First-principles data

Q: What does PBEsol give for the band of the symmetric Ge-H stretch of GeH3 bonded to Si (2 modes per cell) at the reacting site after the step Ge2H6(g) → GeH3* + GeH3* (at two neighbouring top atoms (bare Si and bare Si)) on (111)-oriented silicon with hydrogen surface termination outside the reaction site (1.2 nm² cell) (remark: not checked against measurements; the product may have lower forms; rough, from few k-points)?
A: The infrared intensity (per cell, summed over both in-plane directions) is 1.0 km/mol.

Q: What does r2SCAN+rVV10 give for the band of the bend of OH bonded to two Hf (mixed with the antisymmetric Hf-O stretch of O bonded to three Hf; the 3rd highest in wavenumber of 4 such; 2 modes per cell) at the reacting site after the step O-H* + O-HfCl3* → (O)2HfCl2* + HCl (earlier: HfCl4 binds at O-H and loses Cl as HCl; one surface proton had also moved) on hydroxylated m-HfO<sub>2</sub>(001) with 7.6 bridging OH/nm² (1.1 nm² cell) (remark: not checked against measurements; the product may have lower forms)?
A: The infrared intensity (per cell, field normal to the surface) is 42 km/mol.

Q: What does PBEsol give for the band of the antisymmetric N-H stretch of weakly hydrogen-bonded NH2 bonded to Si (2 modes per cell) at the reacting site after the step N-H* + SiPh(OMe)3 → N-SiPh(OMe)2* + MeOH on β-Si3N4(0001) with 6.0 NH2 and 6.0 NH per nm² (1.5 nm² cell) (remark: not checked against measurements; the product may have lower forms)?
A: The infrared intensity (per cell, field normal to the surface) is 30 km/mol.

Task: estimate the PBEsol result for the band of the Ga-O stretch of O bonded to Ga and W (one mode per cell) at the reacting site before the step O-H* + O-WF5* → (O)2WF4* + HF (earlier: WF6 binds at O-H and loses F as HF) on InGaZnO<sub>4</sub> (amorphous, surface OH: 6.9 nm⁻²) (1.2 nm² cell) (remark: not checked against measurements; one small patch, and a learned potential made the glass; less sure, as it couples to atoms that were held).
Answer: infrared intensity (per cell, field normal to the surface) 7.9 km/mol

Q: What does rev-vdW-DF2 give for the band of the rock of CH3 bonded to C (mixed with the C-C stretch of CH2 bonded to C and Si; wag of CH2 bonded to C and Si; one mode per cell) at the reacting site after the step O-H* + O-Si(nPr)Cl2* → (O)2Si(nPr)Cl* + HCl (earlier: Si(nPr)Cl3 binds at O-H and loses Cl as HCl) on amorphous SiO2 with 4.1 OH per nm² (1.5 nm² cell) (remark: not checked against measurements; one small patch, and a learned potential made the glass; the product may have lower forms)?
A: The infrared intensity (per cell, field normal to the surface) is 0.0 km/mol.

Task: estimate the rev-vdW-DF2 result for the band of the umbrella of CH3 bonded to N (2 modes per cell) at the reacting site before the step NMe2* → NMe* + CH3* (earlier: NMe2 is adsorbed alone) on uncovered (110) face of molybdenum (1.1 nm² cell) (remark: not checked against measurements).
Answer: infrared intensity (per cell, field normal to the surface) 1.0 km/mol

Task: estimate the PBEsol result for the band of the bend of CH bonded to two C and Ru (mixed with the rock of CH2 bonded to two C; the 4th highest in wavenumber of 5 such; 8 modes per cell) at the reacting site after the step Ru(EtCp)2 → C14H17Ru* + H* (Ru(EtCp)2 dissociates at a C-H bond of an ethyl's CH3) on uncovered (111) face of iridium (1.0 nm² cell) (remark: not checked against measurements; the product may have lower forms).
Answer: infrared intensity (per cell, field normal to the surface) 8.9 km/mol

Task: estimate the PBEsol result for the band of the C-O stretch of CO bonded to Ru (the higher in wavenumber of 2 such; one mode per cell) at the reacting site after the step Ru(chd)(CO)3 → Ru(chd)(CO)2* + CO (chd = 1,3-cyclohexadiene) on hydroxylated α-Al2O3(0001), with 15.3 bridging OH per nm² (1.4 nm² cell) (remark: not checked against measurements; the product may have lower forms).
Answer: infrared intensity (per cell, field normal to the surface) 5.9 km/mol